Computed values

amorphous oxide of In and Ga in the atomic ratio 1:2, In atom (bonded to 7 O; 2.95 Å from the defect) at interstitial H (charge -1; as H on metal; nearest metals Ga at 1.5 Å, Ga at 1.9 Å, Ga at 2.8 Å, In at 3.0 Å and Ga at 3.1 Å) by r2SCAN (remark: not checked against measurements; a learned potential made the glass; usually not the lowest form at this charge; without the cell's charged background, about 0.2 eV higher per unit of positive charge; with the core hole its sign may differ) → initial-state In 1s binding-energy shift (relative to its element's mean in the defect-free film) -0.10 eV, initial-state In 1s binding-energy shift (relative to the same atom without the defect) 0.01 eV
interstitial O near the interface of amorphous HfO2 on amorphous InGa3Zn2O8, 0.0 Å into the amorphous HfO2 from interface 2, bonded to 2 O at charge +2, bonded to 2 Hf + 1 In + 1 Zn at charge -2 by HISS (remark: one site in one model; the glass itself may hold the carrier; its depth differs with its charge; the same calculation in HSE06 missed its lab check) → transition level above valence band of amorphous InGa3Zn2O8 (+2/+1) 0.82 eV
In-Ga-Zn oxide (amorphous, 10:1:1 metal atomic ratio), O atom (bonded to 4 In at 2.10 to 2.44 Å), quenched, defect-free, sample ID 7 by LAK on r2SCAN geometries (remark: such values missed their lab check; a learned potential made the glass) → quadrupole coupling C_Q of ¹⁷O -1.75 MHz
outward diffusion of O at the TiN(100) surface, 1.4 O atoms/nm², from its most stable site 2.15 to 4.3 Å deep to that up to 2.15 Å deep by rev-vdW-DF2 + harmonic transition-state theory (remark: not checked against measurements) → log10 of the rate constant in s⁻¹ (200 °C) -7.8, log10 of the rate constant in s⁻¹ (300 °C) -4.1, log10 of the rate constant in s⁻¹ (400 °C) -1.6
SiO2(101) (α-cristobalite, 4.9 single silanols/nm²), reaction O-Zr(MeCp)2(OMe)* + NH3 → O-Zr(MeCp)2(NH2)* + MeOH (co-reactant's ligand exchange; following O-H* + Zr(MeCp)2Me(OMe) → O-Zr(MeCp)2(OMe)* + CH4; the grafted Zr is bonded to one O of the surface), calculated in a cell of 1.63 square nanometers by transition-state theory on r2SCAN+rVV10 (remark: this method missed its lab check on barriers; the products lie above the transition state) → log10 of the rate constant of crossing the barrier in s⁻¹ (from the adsorbed state, 300 °C) 7.1, log10 of the rate constant of crossing the barrier in s⁻¹ (from the adsorbed state, 400 °C) 7.9
zinc-blende InP (F-43m), C on P's site next to P on In's site, charge -1, C3v symmetry, local vibrational mode: the 6th highest of 6, mostly of atoms other than the defect's C and P, 2-fold degenerate, in a phonon gap by r2SCAN → share of the mode's kinetic energy (on a nearby In, the 3rd highest in share of 7 such) 0.06, share of the mode's kinetic energy (on a nearby In, the 4th highest in share of 7 such) 0.04, share of the mode's kinetic energy (on a nearby In, the 5th highest in share of 7 such) 0.04, share of the mode's kinetic energy (on a nearby In, the 6th highest in share of 7 such) 0.04, share of the mode's kinetic energy (on a nearby In, the 7th highest in share of 7 such) 0.04
second transition state in the aqueous cleavage of the Si-Si bond of SiH2(NH2)-SiH3 (a cluster model of silicon-rich nitride) by F⁻, 3 further explicit waters, etchant at 1 mol/L, associative path; at this point: H transfer by B3LYP-D4/C-PCM → Si-Si distance (bond to the leaving group) 2.358 Å, magnitude of the imaginary frequency 1058 cm-1
H3PO4 attack on a Si(OH)3-OSi(OH)3 cluster representing SiO2 with Si–O bond rupture in aqueous medium, with 1 more explicit water and 1 M etchant, adduct-forming associative path by ωB97M-V/SMD//B3LYP-D4 (remark: this method missed its lab check) → Gibbs energy of the reactant complex relative to the separated reactants (25 °C) -4.6 kJ/mol, Gibbs energy of the first transition state relative to the separated reactants (Si-O forms and H transfer, 25 °C) 62.9 kJ/mol, Gibbs energy of the first intermediate relative to the separated reactants (adduct, 25 °C) 32.5 kJ/mol, Gibbs energy of the second transition state relative to the separated reactants (2 H transfers, 25 °C) 72.0 kJ/mol, Gibbs energy of the second intermediate relative to the separated reactants (adduct, 25 °C) 53.5 kJ/mol, Gibbs energy of the third transition state relative to the separated reactants (Si-O breaks, 25 °C) 63.1 kJ/mol